We ran transition-state theory on r2SCAN+rVV10 on the reaction O-AlMe(OiPr)* + H2 → O-AlH(OiPr)* + CH4 (co-reactant's ligand exchange; following O-H* + AlMe2(OiPr) → O-AlMe(OiPr)* + CH4; the grafted Al is bonded to one O and one OH of the surface) on α-cristobalite SiO2(101) with 4.9 single silanols per nm² (1.63 nm² cell) (remark: this method missed its lab check on barriers) and found that its log10 of the rate of crossing the barrier in s⁻¹ (from the gas at 1 Torr, per free site, 100 °C) is -21.6, its log10 of the rate of crossing the barrier in s⁻¹ (from the gas at 1 Torr, per free site, 200 °C) is -16.3, its log10 of the rate of crossing the barrier in s⁻¹ (from the gas at 1 Torr, per free site, 300 °C) is -12.9 and its log10 of the rate of crossing the barrier in s⁻¹ (from the gas at 1 Torr, per free site, 400 °C) is -10.5.

When the etch step (*Ge)SiH(OH)2 + HCl(g) → *GeH + SiHCl(OH)2(g) (HCl breaking the last Si-Ge back bond) on Ge(111), with one H on each top Ge atom (1.25 nm² cell) is calculated with transition-state theory on RPBE//r2SCAN+rVV10 (remark: r2SCAN+rVV10 missed its lab check on barriers), the log10 of the rate of crossing the barrier in s⁻¹ (from the gas at 1 Torr, per free site, 25 °C) is -20.2, the log10 of the rate of crossing the barrier in s⁻¹ (from the gas at 1 Torr, per free site, 250 °C) is -10.7 and the log10 of the rate of crossing the barrier in s⁻¹ (from the gas at 1 Torr, per free site, 600 °C) is -5.5.